r²SCAN+rVV10 gives the reaction Hf(CF3COO)2* + 2 Cl* → Hf vacancy + HfCl2(CF3COO)2(g) at a top Hf atom (originally bonded to 4 O and 3 Cl) on chlorinated monoclinic HfO2(-111), with 9.2 Cl per nm² (1.31 nm² cell) (remark: not checked against measurements; includes the strain of a crowded layer; may include a rearrangement of the surface) a ΔE_des of the etch product of 2.92 eV.
rev-vdW-DF2//r²SCAN+rVV10 predicts that the reaction Cu(Me2amd)* + Cl* → Cu vacancy + CuCl(Me2amd)(g) (Me2amd = N,N'-dimethylacetamidinate) at a top Cu atom (originally bonded to 4 Cl) on CuCl₂ (001) (surface area of 1.67 nm² per cell) (remark: not checked against measurements; a ligand is more a radical than an anion; a lower magnetic state may exist; its electronic state is in doubt) has a ΔE_des of the etch product of 1.73 eV.
ωB97M-V//r²SCAN+rVV10 predicts that the reaction Hf(CH3CN)2* + 4 F* → Hf vacancy + HfF4(CH3CN)2(g) at a top Hf atom (originally bonded to 6 F; already out on the surface, 6.3 Å from its lattice site) on fluorinated monoclinic HfO2(-111), with 18.3 F per nm² (in a rebuilt form of the surface, 1.31 nm² cell) (remark: not checked against measurements; the surface has many rebuilt forms, and lower ones may exist; the surface is metastable, as it has a lower form) has a ΔE_des of the etch product of 4.18 eV.
HSE06-D3(BJ)//r²SCAN+rVV10 predicts that the reaction Co(OCH3)* + Cl* → CoCl(OCH3)(g) at the added Co atom (originally bonded to 4 Cl) on CoCl₂(101̄4) with an extra CoCl₂ formula unit (surface area of 1.49 nm² per cell) (remark: not checked against measurements) has a ΔE_des of the etch product of 1.76 eV.
r²SCAN+rVV10 predicts that the reaction Ni(tfac)2* → Ni(tfac)2(g) (tfac = trifluoroacetylacetonate) at the added Ni atom (originally bonded to 3 Ni) on (111) surface of nickel with one adatom (surface area of 1.30 nm² per cell) (remark: not checked against measurements; another spin state is close in energy; crowded by its periodic images) has a ΔE_des of the etch product of 3.60 eV.
HSE06-D3(BJ)//r²SCAN+rVV10 gives the reaction Sn(acnac)* + 3 F* → Sn vacancy + SnF3(acnac)(g) (acnac = 4-iminopent-2-en-2-olate) at a top Sn atom (originally bonded to 6 F) on SnF₄ (001) (surface area of 1.65 nm² per cell) (remark: not checked against measurements) a ΔE_des of the etch product of 4.11 eV.
r²SCAN+rVV10 predicts that the reaction Ni(HCOO)* + F* → Ni vacancy + NiF(HCOO)(g) at a top Ni atom (originally bonded to 5 F) on NiF2(110) (1.20 nm² cell) (remark: not checked against measurements) has a ΔE_des of the etch product of 6.12 eV.
HSE06-D3(BJ)//r²SCAN+rVV10 predicts that the reaction Cd(CO)* + 2 F* → Cd vacancy + CdF2(CO)(g) at a top Cd atom (originally bonded to 7 F) on CdF2(111) (1.50 nm² cell) (remark: not checked against measurements) has a ΔE_des of the etch product of 4.37 eV.
ωB97M-V//r²SCAN+rVV10 predicts that the reaction Cu(PMe3)* + Cl* → Cu vacancy + CuCl(PMe3)(g) at a top Cu atom (originally bonded to 3 Cl) on CuCl (110) (surface area of 1.60 nm² per cell) (remark: not checked against measurements; the whole slab distorted, so it may not be the real surface) has a ΔE_des of the etch product of 1.96 eV.
r²SCAN+rVV10 predicts that the reaction LaH2* + Cl* → La vacancy + LaH2Cl(g) at a top La atom (originally bonded to 8 Cl) on LaCl₃ (101̄0) (surface area of 1.96 nm² per cell) (remark: not checked against measurements) has a ΔE_des of the etch product of 5.27 eV.
RPBE//r²SCAN+rVV10 predicts that the reaction Zr(NMe2)3* + F* → Zr vacancy + ZrF(NMe2)3(g) at a top Zr atom (originally bonded to 6 F) on amorphous ZrF4 (1.39 nm² cell) (remark: not checked against measurements; a state may be metastable; one site of one small amorphous model) has a ΔE_des of the etch product of 0.90 eV.
ωB97M-V//r²SCAN+rVV10 predicts that the reaction Zr(CH3COO)2* + 2 F* → Zr vacancy + ZrF2(CH3COO)2(g) at a top Zr atom (originally bonded to 6 F) on (100)-oriented β-ZrF₄ surface (surface area of 1.54 nm² per cell) (remark: not checked against measurements) has a ΔE_des of the etch product of 4.84 eV.
rev-vdW-DF2//r²SCAN+rVV10 gives the reaction YI2* + F* → Y vacancy + YFI2(g) at a top Y atom (originally bonded to 8 F) on YF₃ (010) (surface area of 1.66 nm² per cell) (remark: not checked against measurements) a ΔE_des of the etch product of 5.37 eV.
rev-vdW-DF2//r²SCAN+rVV10 predicts that the reaction Ga(N2H4)2* + 3 F* → Ga vacancy + GaF3(N2H4)2(g) at a top Ga atom (originally bonded to 5 F) on GaF₃(011̄2) surface at its five-coordinated site (surface area of 2.01 nm² per cell) (remark: not checked against measurements; a state may be metastable) has a ΔE_des of the etch product of 4.97 eV.
ωB97M-V//r²SCAN+rVV10 predicts that the reaction Al(OiPr)3* + 3 H* (on O) → Al vacancy holding 3 H + Al(OiPr)3(g) at a top Al atom (originally bonded to 3 O) on unmodified α-Al₂O₃(0001) surface (surface area of 1.37 nm² per cell) (remark: not checked against measurements) has a ΔE_des of the etch product of 7.69 eV.
RPBE//r²SCAN+rVV10 gives the reaction Hf(NMe2)* + 3 F* → HfF3(NMe2)(g) at the added Hf atom (originally bonded to 6 F) on HfF₄(100) with an extra HfF₄ formula unit (surface area of 1.52 nm² per cell) (remark: not checked against measurements) a ΔE_des of the etch product of -0.06 eV.